Formula & Space group & measured & Method & Result \\
\hline
rhombohedral Rb2PbHf3O8 & R3m & - & r²SCAN shifted to the HSE06 gap & n(0) 1.91; ion-clamped dielectric constant 3.63; refractive index at 589 nm 1.95; double refraction at long wavelengths 0.118; optical anisotropy Δn (589 nm) 0.128; Abbe's number 31 \\
monoclinic Rb2UO2F4 & C2/m & - & r²SCAN shifted to the HSE06 gap + spin-orbit coupling & n(0) 1.57; ion-clamped dielectric constant 2.47; refractive index at 589 nm 1.59; double refraction at long wavelengths 0.155; optical anisotropy Δn (589 nm) 0.161; Abbe's number 63 \\
selenate jarosite KFe3(SeO4)2(OH)6 & - & - & r²SCAN+U shifted to the HSE06 gap & n(0) 1.81; ion-clamped dielectric constant 3.28; refractive index at 589 nm 1.86; double refraction at long wavelengths 0.052; optical anisotropy Δn (589 nm) 0.067; Abbe's number 23 \\
monoclinic CsZnCl3 & C2/m & - & r²SCAN+rVV10 shifted to the HSE06 gap & n(0) 1.68; ion-clamped dielectric constant 2.81; refractive index at 589 nm 1.70; double refraction at long wavelengths 0.034; optical anisotropy Δn (589 nm) 0.037; Abbe's number 47 \\
rhombohedral Rb4La3UTe8 & R-3m & - & r²SCAN+rVV10 shifted to the HSE06 gap & n(0) 2.36; ion-clamped dielectric constant 5.59; refractive index at 589 nm 2.39; double refraction at long wavelengths 0.166; optical anisotropy Δn (589 nm) 0.085; photon energy at which the direct absorption coefficient reaches 1 μm⁻¹ 1.46 eV \\
NaErO2 & R-3m & - & r²SCAN shifted to the HSE06 gap & n(0) 1.80; ion-clamped dielectric constant 3.24; refractive index at 589 nm 1.83; double refraction at long wavelengths 0.088; optical anisotropy Δn (589 nm) 0.093; Abbe's number 43 \\
orthorhombic Rb2LiPS4 & Fddd & - & r²SCAN+rVV10 shifted to the HSE06 gap & n(0) 1.91; ion-clamped dielectric constant 3.65; refractive index at 589 nm 1.96; double refraction at long wavelengths 0.025; optical anisotropy Δn (589 nm) 0.027; Abbe's number 25 \\
CaBiCuS3 & P21/m & - & r²SCAN shifted to the HSE06 gap & n(0) 2.80; ion-clamped dielectric constant 7.85; refractive index at 589 nm 3.08; double refraction at long wavelengths 0.100; optical anisotropy Δn (589 nm) 0.170; photon energy at which the direct absorption coefficient reaches 1 μm⁻¹ 2.39 eV \\
monoclinic ZrF4·3H2O & P21/c & - & r²SCAN+rVV10 shifted to the HSE06 gap & n(0) 1.51; ion-clamped dielectric constant 2.28; refractive index at 589 nm 1.52; double refraction at long wavelengths 0.058; optical anisotropy Δn (589 nm) 0.059; Abbe's number 79 \\
monoclinic LaYS3 & P21/m & - & r²SCAN+rVV10 shifted to the HSE06 gap & n(0) 2.49; ion-clamped dielectric constant 6.18; refractive index at 589 nm 2.66; double refraction at long wavelengths 0.067; optical anisotropy Δn (589 nm) 0.084; photon energy at which the direct absorption coefficient reaches 1 μm⁻¹ 2.63 eV \\
ghiaraite (CaCl2·4H2O) & - & - & r²SCAN+rVV10 shifted to the HSE06 gap & n(0) 1.60; ion-clamped dielectric constant 2.57; refractive index at 589 nm 1.62; double refraction at long wavelengths 0.040; optical anisotropy Δn (589 nm) 0.042; Abbe's number 58 \\
C10H8CdCl2N2 & C2/c & - & r²SCAN+rVV10 shifted to the HSE06 gap & n(0) 1.86; ion-clamped dielectric constant 3.47; refractive index at 589 nm 1.93; double refraction at long wavelengths 0.435; optical anisotropy Δn (589 nm) 0.519; Abbe's number 16 \\
tetragonal SrCdIn2Cl6 & P4mm & - & r²SCAN+rVV10 shifted to the HSE06 gap & n(0) 1.86; ion-clamped dielectric constant 3.44; refractive index at 589 nm 1.91; double refraction at long wavelengths 0.024; optical anisotropy Δn (589 nm) 0.025; Abbe's number 22 \\
Co3PaO6 & P-1 & - & r²SCAN+U shifted to the HSE06 gap & n(0) 2.02; ion-clamped dielectric constant 4.06; refractive index at 589 nm 2.13; double refraction at long wavelengths 0.251; optical anisotropy Δn (589 nm) 0.372; photon energy at which the direct absorption coefficient reaches 1 μm⁻¹ 2.63 eV \\
Na2RuH2F8 & C2/m & - & r²SCAN shifted to the HSE06 gap & n(0) 1.51; ion-clamped dielectric constant 2.28; refractive index at 589 nm 1.53; double refraction at long wavelengths 0.010; optical anisotropy Δn (589 nm) 0.012; photon energy at which the direct absorption coefficient reaches 1 μm⁻¹ 2.60 eV \\
orthorhombic NaMnVO4 & Cmcm & - & r²SCAN+U shifted to the HSE06 gap & n(0) 2.01; ion-clamped dielectric constant 4.05; refractive index at 589 nm 2.09; double refraction at long wavelengths 0.087; optical anisotropy Δn (589 nm) 0.108; Abbe's number 18 \\
monoclinic C7H7ClN4 & P21/c & - & r²SCAN+rVV10 shifted to the HSE06 gap & n(0) 1.70; ion-clamped dielectric constant 2.87; refractive index at 589 nm 1.72; double refraction at long wavelengths 0.224; optical anisotropy Δn (589 nm) 0.239; Abbe's number 38 \\
SrAu2F12 & P-4m2 & - & r²SCAN+rVV10 shifted to the HSE06 gap & n(0) 1.70; ion-clamped dielectric constant 2.88; refractive index at 589 nm 1.74; double refraction at long wavelengths 0.010; optical anisotropy Δn (589 nm) 0.009; Abbe's number 23 \\
orthorhombic CsK2GaBr4 & Cmcm & - & r²SCAN+rVV10 shifted to the HSE06 gap & n(0) 1.78; ion-clamped dielectric constant 3.17; refractive index at 589 nm 1.84; double refraction at long wavelengths 0.039; optical anisotropy Δn (589 nm) 0.051; Abbe's number 17 \\
monoclinic La2(CN2)3 & C2/m & - & r²SCAN shifted to the HSE06 gap & n(0) 2.06; ion-clamped dielectric constant 4.23; refractive index at 589 nm 2.13; double refraction at long wavelengths 0.710; optical anisotropy Δn (589 nm) 0.796; Abbe's number 21 \\
orthorhombic CsFe(HPO4)F2 & C2221 & - & r²SCAN+U shifted to the HSE06 gap & n(0) 1.62; ion-clamped dielectric constant 2.61; refractive index at 589 nm 1.64; double refraction at long wavelengths 0.022; optical anisotropy Δn (589 nm) 0.027; Abbe's number 34 \\
orthorhombic FeOF & Pmc21 & - & r²SCAN+U shifted to the HSE06 gap & n(0) 1.99; ion-clamped dielectric constant 3.95; refractive index at 589 nm 2.07; double refraction at long wavelengths 0.100; optical anisotropy Δn (589 nm) 0.115; Abbe's number 15 \\
trigonal KLiSnF6 & P-31c & - & r²SCAN shifted to the HSE06 gap & n(0) 1.38; ion-clamped dielectric constant 1.90; refractive index at 589 nm 1.38; double refraction at long wavelengths 0.007; optical anisotropy Δn (589 nm) 0.008; Abbe's number 93 \\
perovskite FeTiO3 & Pnma & FeTiO3 (ilmenite, R-3): refractive index = 2.7 (at 589 nm, in the basal plane) & r²SCAN+U shifted to the HSE06 gap & n(0) 2.45; ion-clamped dielectric constant 5.99; refractive index at 589 nm 2.73; double refraction at long wavelengths 0.057; optical anisotropy Δn (589 nm) 0.079; photon energy at which the direct absorption coefficient reaches 1 μm⁻¹ 2.09 eV \\